Calculated properties

Rh₄B₃ (space group No. 166) by DFT (r2SCAN) => electrons per atom (filled shells, Rh 4d) 8.2, band centre from the Fermi level (filled shells, Rh 4d) -3.05 eV, electrons per atom (filled shells, B 2p) 2.3, band centre from the Fermi level (filled shells, B 2p) -4.64 eV
Nb2WCo9 (space group P4/mmm) by DFT (r2SCAN) => permittivity at 633 nm (ε1) 12, permittivity at 633 nm (ε2) 54
NaCuMnTe₃ (space group No. 11) by hybrid DFT (HSE06) => calculated band gap 0.00 eV
Tl2BeCl4 (space group P21/m) by hybrid DFT (HSE06) => calculated band gap 4.56 eV
SmMoO₄ (space group No. 15) by r2SCAN+U (remark: 4f levels left out) => energy above hull 0.0 meV/atom, density 6.72 g/cm³, net moment without 4f moments 0.00 μB per formula unit
LaRhAsO (space group No. 129) by DFT (r2SCAN) => electrons per atom (filled shells, As 4s) 1.6, band centre from the Fermi level (filled shells, As 4s) -12.15 eV, electrons per atom (filled shells, As 4p) 3.5, band centre from the Fermi level (filled shells, As 4p) -4.30 eV, electrons per atom (filled shells, O 2p) 4.7, band centre from the Fermi level (filled shells, O 2p) -4.37 eV
Mg₆Pt₂Ag (space group No. 164) by DFT (r2SCAN) => volume 17.6 Å³ per atom
YNi3Ga2 (space group P6/mmm) by DFT (r2SCAN) => field gradient Vzz (Y) 1.11 ×10²¹ V/m², field gradient's asymmetry (Y) 0.00, field gradient Vzz (Ni) -0.66 ×10²¹ V/m², field gradient's asymmetry (Ni) 0.67, quadrupole coupling size (Ni) 2.57 MHz, highest NQR line (Ni) 1.38 MHz
Sc₃Pt (space group No. 63) by DFT (r2SCAN) => states at the Fermi level per eV per atom of its element (Sc 3d) 0.87, states at the Fermi level per eV per atom of its element (Pt 5d) 0.12
BaAg3F12 (space group R-3c) by DFT (r2SCAN) => field gradient Vzz (Ag) -14.8 ×10²¹ V/m², field gradient's asymmetry (Ag) 0.13, field gradient Vzz (Ba) 4.84 ×10²¹ V/m², field gradient's asymmetry (Ba) 0.00, quadrupole coupling size (Ba) 27.6 MHz, highest NQR line (Ba) 13.8 MHz
K₂RhBr₂Cl₄ (space group No. 139) by r2SCAN+rVV10 => permittivity at 633 nm (ε1) 4.7, permittivity at 633 nm (ε2) 0.28
Zr₂CuZn₃ (space group No. 25) by DFT (r2SCAN) => electrons per atom (filled shells, Zr 4d) 3.5, band centre from the Fermi level (filled shells, Zr 4d) -1.84 eV, electrons per atom (filled shells, Cu 3d) 9.7, band centre from the Fermi level (filled shells, Cu 3d) -3.26 eV, electrons per atom (filled shells, Zn 3d) 9.9, band centre from the Fermi level (filled shells, Zn 3d) -7.22 eV